## Au3Y3Se5S (R3, rhombohedral)
PBE results
density ρ: 6.518 g/cm3
average nearest-neighbour interatomic distance: 2.672 Å
a: 7.850 Å
unit-cell parameter c: 18.40 Å
mean nearest-neighbour (NN) distance of sulfur for a coordination number of 4: 2.643 Å
mean nearest-neighbour (NN) distance of selenium for a coordination number of 4: 2.749 Å

## NbVC (P2_1/m, monoclinic)
PBEsol results
volume: 12.3 Å^3/atom